{"formula": "Mo(N(CH3)2) adsorbed on Mo/N-terminated β-Mo2N(001)", "xc": "rev-vdW-DF2", "remark": "this method missed its lab check", "formation energy (against Mo(s), CH4(g), NH3(g) and H2(g)) [eV]": 2.30}